When an Al-for-Zn substitution in ordered Cd₀.₁₂₅Zn₀.₈₇₅Se (space group F4̄3m, No. 216) (on the 24g position, fractional coordinates 0.0, 0.25, 0.25) is calculated with r2SCAN with HSE06 band edges (remark: further charges may be stable), the charge-state transition level (+/0) referenced to the VBM is 2.19 eV and the charge-state transition level (+/0) under the CBM is 0.02 eV. When the (101̄1) surface of Mn₂TiO₆ (space group P3̄1m, No. 162) (outermost layer O, subsurface O and Mn, from the bulk band edges) is calculated with r2SCAN+U, the ionization potential (IP) is 7.52 eV.